Computed values

RbYTe₂ (space group R3m) by PET-OMat-S (machine-learned potential) -> G_Hill 15.04 GPa, Young's modulus E in the Hill approximation 37.92 GPa, stiffness matrix element C11 47.42 GPa, stiffness matrix element C12 16.15 GPa, stiffness matrix element C13 15.39 GPa, stiffness matrix element C33 48.98 GPa
SnSi₆C (space group P4̄2m) by MACE-MPA-0 (machine-learned potential) -> G_Hill 26.10 GPa, Young's modulus E in the Hill approximation 70.07 GPa, stiffness matrix element C11 106.8 GPa, stiffness matrix element C12 71.20 GPa, stiffness matrix element C13 58.87 GPa, stiffness matrix element C33 84.72 GPa
Cd₄BeSe₂Te₃ (space group Imm2) by PBEsol -> G_Hill 17.30 GPa, Young's modulus E in the Hill approximation 46.40 GPa, isotropic Poisson ratio (VRH) 0.341, longitudinal wave speed cL in a polycrystal 3.546 km s⁻¹, isotropic aggregate VS 1.742 km s⁻¹
MnCoNiZn (space group F4̄3m) by PET-OMat-S (machine-learned potential) -> G_Hill 79.03 GPa, Young's modulus E in the Hill approximation 203.5 GPa, stiffness matrix element C11 212.6 GPa, stiffness matrix element C12 132.8 GPa, stiffness matrix element C44 124.6 GPa, isotropic Poisson ratio (VRH) 0.287
CaAgF₄ (space group I4/mcm) by PET-MAD-S 1.6 (machine-learned potential) -> G_Hill 30.80 GPa, Young's modulus E in the Hill approximation 81.79 GPa, stiffness matrix element C11 119.2 GPa, stiffness matrix element C12 55.77 GPa, stiffness matrix element C13 56.35 GPa, stiffness matrix element C33 138.7 GPa
stannite-type Cu₂CdGeTe₄ by PET-OMAD-S (machine-learned potential) -> G_Hill 19.07 GPa, Young's modulus E in the Hill approximation 50.84 GPa, stiffness matrix element C11 67.78 GPa, stiffness matrix element C12 43.48 GPa, stiffness matrix element C13 42.88 GPa, stiffness matrix element C33 63.12 GPa
Li₂SrSnTe₂Se₂ (space group Fmm2) by MACE-MPA-0 (machine-learned potential) -> G_Hill 11.81 GPa, Young's modulus E in the Hill approximation 30.77 GPa, highest Gamma-point phonon wavenumber of the calculated cell 327.5 cm^-1, E_mix (ref. Li₂SrSnSe₄ and Li₂SrSnTe₄, both I4̄2m) 13.21 meV atom⁻¹, isotropic Poisson ratio (VRH) 0.303, longitudinal wave speed cL in a polycrystal 3.042 km s⁻¹
GdZnAsO (space group R-3m) by SevenNet-0 (machine-learned potential) -> G_Hill 28.15 GPa, Young's modulus E in the Hill approximation 75.54 GPa, stiffness matrix element C11 127.6 GPa, stiffness matrix element C12 57.69 GPa, stiffness matrix element C13 54.60 GPa, stiffness matrix element C33 127.4 GPa